| formula | case | theory | remark | quadrupole coupling C_Q of ¹⁷O [MHz] |
|---|---|---|---|---|
| amorphous-phase InGaZnO4 | O atom (bonded to 1 In, 1 Ga and 2 Zn; 3.07 Å from the defect) at interstitial H (charge -1; as H on metal; nearest metals In at 1.9 Å, Ga at 2.0 Å, Zn at 2.6 Å, Ga at 3.1 Å and Zn at 3.4 Å) | LAK on r2SCAN geometries | such values missed their lab check; a learned potential made the glass; usually not the lowest form at this charge | 2.57 |